## Ag2MgSiSe3S (Cm)
r²SCAN results
mass that the first step gives off as Se: 14.7 %